{"compound": "amorphous form of Ga2O3", "system": "O atom (bonded to 3 Ga; to 4 Ga without the defect; 3.20 Å from the defect) at interstitial H (charge -1; as a hydroxyl; nearest metals Ga at 2.0 Å, Ga at 2.5 Å, Ga at 2.5 Å, Ga at 3.1 Å and Ga at 3.7 Å)", "method": "LAK on r2SCAN geometries", "remark": "such values missed their lab check; a learned potential made the glass; metals trap two of the electrons, and in HSE06 such forms are almost never as stable as charge +1", "nuclear quadrupole coupling constant C_Q of ¹⁷O [MHz]": 3.47}
{"compound": "(111) face of TiN with a complete fluorine adlayer in the bulk-continuation nitrogen sites", "system": "butanethiol adsorbed, 0.93 nm² cell", "method": "optB88-vdW//r2SCAN+rVV10", "remark": "not checked against measurements", "non-dissociative adsorption energy (negative if bound) [eV]": -0.57}
{"compound": "m-ZrO2", "system": "substitutional ruthenium on the zirconium site (Ru_Zr), net spin 1 μB at charge -3 and 0 μB at charge -4, in a metastable form at charge -3", "method": "r²SCAN", "remark": "one charge is never the lowest (negative U); a lower electronic state was found; one vibration describes it poorly; such values missed their lab check", "Huang–Rhys factor in charge state -3, starting from the geometry of charge state -4": 47, "accepting-mode phonon energy ħΩ for charge state -3, along the -3/-4 configuration coordinate [meV]": 27, "Huang–Rhys factor in charge state -4, starting from the geometry of charge state -3": 42, "accepting-mode phonon energy ħΩ for charge state -4, along the -3/-4 configuration coordinate [meV]": 27}
{"compound": "intermediate in the aqueous cleavage of the Si-F bond of Si(OH)3-F by water", "system": "3 further explicit waters, in pure water, associative path; at this point: adduct", "method": "B3LYP-D4/C-PCM", "distance between the central Si and the leaving F [Å]": 1.740}